Calculated properties

compound	system	method	remark	result
InGaZnO$_{4}$ quenched into the amorphous state at 270 K ps⁻¹	Zn atom (bonded to 4 O; 3.77 Å from the defect) at interstitial H (charge +1; as a hydroxyl; nearest metals Ga at 2.3 Å, Ga at 2.7 Å, Zn at 2.7 Å, In at 2.8 Å and Zn at 3.0 Å)	HSE06 on r²SCAN geometries	such values missed their lab check; a learned potential made the glass	C_Q (e²qQ/h) of ⁶⁷Zn -26.9 MHz
amorphous In-Zn oxide (In:Zn = 1:1)	Zn atom (neighbours O at 1.91, 1.94, 2.03 and 2.03 Å; nearest metal Zn at 2.94 Å; 4.0 Å from the defect) at an O vacancy (charge +2; the missing O was bonded to 4 In; nearest metals In at 2.1 Å, In at 2.3 Å, In at 2.6 Å, In at 2.7 Å and Zn at 3.0 Å)	DFT (r2SCAN)	such values missed their lab check; a learned potential made the glass; includes a lasting rearrangement of the glass	C_Q (e²qQ/h) of ⁶⁷Zn 34.8 MHz; EFG asymmetry parameter η 0.21
amorphous Ga-Zn oxide (Ga:Zn = 1:2)	Zn atom (neighbours O at 1.82, 1.84 and 2.23 Å; nearest metal Zn at 3.05 Å; 2.23 Å from the defect) at an O vacancy (charge +2; the missing O was bonded to 1 Ga and 3 Zn; nearest metals Ga at 2.1 Å, Zn at 2.2 Å, Zn at 2.4 Å, Zn at 3.1 Å and Zn at 3.1 Å)	DFT (r2SCAN)	such values missed their lab check; a learned potential made the glass	C_Q (e²qQ/h) of ⁶⁷Zn -50.8 MHz; EFG asymmetry parameter η 0.64
amorphous In-Zn oxide (In:Zn = 1:5)	Zn atom (bonded to 4 O; 3.92 Å from the defect) at an O vacancy (charge +2; the missing O was bonded to 4 Zn; nearest metals Zn at 1.9 Å, Zn at 2.3 Å, Zn at 2.3 Å, Zn at 2.6 Å and Zn at 3.1 Å)	LAK on r²SCAN geometries	such values missed their lab check; a learned potential made the glass; the sign means little, as η is near 1	C_Q (e²qQ/h) of ⁶⁷Zn -18.8 MHz
amorphous phase of In-Ga-Zn-O with 5:1:6 cation stoichiometry	Zn atom (bonded to 4 O; 3.84 Å from the defect) at an O vacancy holding one H (charge +1; as H on metal; the missing O was bonded to 3 In; nearest metals In at 2.1 Å, In at 2.3 Å, In at 2.6 Å, In at 2.9 Å and In at 3.3 Å)	LAK on r²SCAN geometries	such values missed their lab check; a learned potential made the glass	C_Q (e²qQ/h) of ⁶⁷Zn 16.6 MHz
In-Zn-O in the amorphous phase (In:Zn at. ratio 1:3)	Zn atom (bonded to 4 O; 2.22 Å from the defect) at interstitial H (charge -1; as a hydroxyl; nearest metals Zn at 2.2 Å, In at 2.4 Å, Zn at 2.5 Å, In at 2.6 Å and Zn at 2.6 Å)	LAK on r²SCAN geometries	such values missed their lab check; a learned potential made the glass; it may ionize in a larger cell; metals trap two of the electrons, and in HSE06 such forms are almost never as stable as charge +1; includes a lasting rearrangement of the glass	C_Q (e²qQ/h) of ⁶⁷Zn -14.5 MHz
amorphous In-Ga-Zn oxide (In:Ga:Zn = 2:1:2)	Zn atom (bonded to 5 O; 3.82 Å from the defect) at interstitial H (charge -1; as H on metal; nearest metals Zn at 1.5 Å, Zn at 1.9 Å, Zn at 2.3 Å, In at 2.7 Å and Zn at 3.3 Å)	HSE06 on r²SCAN geometries	such values missed their lab check; a learned potential made the glass; usually not the lowest form at this charge; includes a lasting rearrangement of the glass	C_Q (e²qQ/h) of ⁶⁷Zn -18.1 MHz
amorphous phase of In-Ga-Zn-O with 1:2:1 cation stoichiometry	Zn atom (bonded to 4 O; 2.60 Å from the defect) at interstitial H (charge -1; as H on metal; nearest metals Zn at 1.7 Å, Ga at 1.9 Å, Zn at 2.6 Å, Ga at 2.9 Å and In at 3.0 Å)	HSE06 on r²SCAN geometries	such values missed their lab check; a learned potential made the glass; usually not the lowest form at this charge; includes a lasting rearrangement of the glass	C_Q (e²qQ/h) of ⁶⁷Zn 22.7 MHz